Cd₂V₃O₈ (space group No. 12) was studied in TPSS, where its maximum spin magnetic moment on a single atom equals 0.989 μ_B.